Simulation summary

Calculations on Pb substituting for Cr (site 2 of 2) in GeCr2VSe6 (R3) (1 in 8) with r²SCAN yield a cell length a of 6.508 Å, a unit cell dimension c of 17.56 Å, an average distance from the dopant site to its 6 nearest neighbors of 2.847 Å and a relative change in mean atomic volume of 3.342 %. Calculations on a sheet of monoclinic Mo2WSe4Te2 (#8) (number of layers: 2) with rev-vdW-DF2 yield a computed minimum direct band gap of 0.997 eV.